Simulation summary

Compound, Space group, Functional, Volume [Å³ per atom]
rhombohedral Nb2Ru3Sn2, R3m, PET-OMAD-S (machine-learned potential), 17.2